First-principles data

crystal	symmetry	system	theory	remark	result	experimental value
2H-LiNbS2	P6_3/mmc, no. 194	bromine incorporated on the sulfur sublattice, 6.25% Br doping	DFT-PBE	-	lattice constant a 3.372 Å; lattice constant c 13.08 Å; mean distance from the doped site to its 6 nearest neighbours 2.675 Å; change in volume per atom 1.303 %	-
monoclinic GaAl2N3	Cm, no. 8	lead incorporated on the aluminum sublattice (site 4 of 4), on 1 of 12 sublattice sites	DFT-PBEsol	-	lattice constant a 11.63 Å; lattice constant b 3.173 Å; lattice constant c 7.525 Å; mean distance from the doped site to its 4 nearest neighbours 2.242 Å; change in volume per atom 3.757 %	-
trigonal Ga2TeSe	P3m1, no. 156	arsenic incorporated on the selenium sublattice (site 2 of 4), 25% As doping	PBE+D3(BJ)	-	lattice constant a 3.941 Å; lattice constant c 32.06 Å; mean distance from the doped site to its 3 nearest neighbours 2.451 Å; change in volume per atom -1.189 %	-
wurtzite MgO	-	-	DFT-PBE	-	lattice constant a 3.312 Å; lattice constant c 5.112 Å; density 2.756 g/cm³; mean distance to the nearest neighbour 1.990 Å; mean distance from Mg to its 4 nearest neighbours 1.994 Å	MgO (periclase, Fm-3m): density 3583 kg/m³
hexagonal VMoN2	P-6m2, no. 187	-	DFT-PBEsol	-	lattice constant a 2.778 Å; lattice constant c 10.91 Å	-
trigonal TiSn3S7Se	P3m1, no. 156	tantalum incorporated on the tin sublattice (site 3 of 3), on 1 of 9 sublattice sites	PBE+D3(BJ)	-	lattice constant a 3.616 Å; lattice constant c 23.21 Å; mean distance from the doped site to its 6 nearest neighbours 2.468 Å; change in volume per atom -0.557 %	-
Mo3B2	P4/mbm	P substituting for B, 1 in 12	DFT (r2SCAN)	-	lattice constant a 6.047 Å; lattice constant c 3.165 Å; mean distance from the doped site to its nearest neighbour 2.112 Å; change in volume per atom 1.831 %	-
O3-type NaCrS2	-	-	DFT (r2SCAN)	-	lattice constant a 3.574 Å; lattice constant c 19.28 Å	a = 3.549, c = 19.44 Å (rhombohedral)
CdO	Fm-3m	Cr substituting for Cd, 6.25% Cr	DFT-PBEsol	-	lattice constant a 4.670 Å; mean distance from the doped site to its 6 nearest neighbours 2.053 Å; change in volume per atom -1.075 %	-
hexagonal Cr3Co3Ir2	P-6m2, no. 187	molybdenum incorporated on the cobalt sublattice, on 1 of 9 sublattice sites	DFT (LDA)	-	lattice constant a 5.101 Å; lattice constant c 4.050 Å; mean distance from the doped site to its 12 nearest neighbours 2.559 Å; change in volume per atom 2.183 %	-
lonsdaleite (C)	-	substitutional nitrogen, on 1 of 48 sublattice sites	DFT-PBEsol	-	lattice constant a 2.496 Å; lattice constant c 4.157 Å; mean distance from the doped site to its 4 nearest neighbours 1.560 Å; change in volume per atom -0.296 %	-
ScBiFe2O6	R3	-	DFT-PBE	not the ground state	lattice constant a 5.445 Å; lattice constant c 14.37 Å	-
Zr2CS MAX phase	-	selenium incorporated on the sulfur sublattice, on 1 of 8 sublattice sites	DFT (r2SCAN)	-	lattice constant a 3.435 Å; lattice constant c 12.24 Å; mean distance from the doped site to its 6 nearest neighbours 2.739 Å; change in volume per atom 0.825 %	-
trigonal TaWN2	P3m1, no. 156	-	DFT-PBEsol	-	lattice constant a 3.031 Å; lattice constant c 6.164 Å; density 13.30 g/cm³; mean distance to the nearest neighbour 1.965 Å; shortest distance between two atoms 1.950 Å	-
cubic Pd3Ga	Pm-3m, no. 221	-	DFT-PBE	-	lattice constant a 3.923 Å; density 10.70 g/cm³; mean distance to the nearest neighbour 2.774 Å; mean distance from Pd to its 12 nearest neighbours 2.774 Å	-
rhombohedral GeSi5N8	R-3m, no. 166	antimony incorporated on the germanium sublattice, on 1 of 4 sublattice sites	DFT-PBE	-	lattice constant a 5.589 Å; lattice constant c 13.80 Å; mean distance from the doped site to its 6 nearest neighbours 2.063 Å; change in volume per atom 1.856 %	-
GeSi7	Pm	-	DFT (r2SCAN)	-	lattice constant a 6.363 Å; lattice constant b 3.849 Å; lattice constant c 6.661 Å; β of the conventional cell 90.00 °	-
vacancy-ordered double perovskite Cs2SnCl6	Fm-3m, no. 225	barium incorporated on the cesium sublattice, 12.5% Ba doping	DFT (r2SCAN)	-	lattice constant a 10.36 Å; mean distance from the doped site to its 12 nearest neighbours 3.484 Å; change in volume per atom -3.030 %	-
orthorhombic ZnGaAlO4	Imma, no. 74	-	DFT-PBEsol	-	lattice constant a 5.775 Å; lattice constant b 5.849 Å; lattice constant c 8.241 Å	-
tetragonal ZrGeO4	I4_1/a, no. 88	-	DFT-PBEsol	-	lattice constant a 4.863 Å; lattice constant c 10.52 Å; density 6.081 g/cm³; mean distance to the nearest neighbour 1.838 Å; shortest distance between two atoms 1.778 Å	a = 4.87, c = 10.57 Å (scheelite type)
rhombohedral MgZnO2	R-3m, no. 166	-	DFT-PBEsol	-	lattice constant a 3.007 Å; lattice constant c 14.62 Å; density 5.296 g/cm³; mean distance to the nearest neighbour 2.112 Å; shortest distance between two atoms 2.104 Å	-
monoclinic PdTaNbSe6	Cm, no. 8	-	PBE+D3(BJ)	-	lattice constant a 12.27 Å; lattice constant b 3.347 Å; lattice constant c 10.32 Å; density 7.427 g/cm³; mean distance to the nearest neighbour 2.531 Å; β of the conventional cell 115.7 °	-
hexagonal MnCo	P-6m2, no. 187	-	DFT-PBEsol	-	lattice constant a 2.437 Å; lattice constant c 3.899 Å; density 9.428 g/cm³; mean distance to the nearest neighbour 2.404 Å; shortest distance between two atoms 2.404 Å	-
trigonal TiTaNbC3	P-3m1, no. 164	scandium incorporated on the tantalum sublattice (site 2 of 2), 25% Sc doping	DFT-PBEsol	-	lattice constant a 3.118 Å; lattice constant c 15.28 Å; mean distance from the doped site to its 6 nearest neighbours 2.281 Å; change in volume per atom 0.679 %	-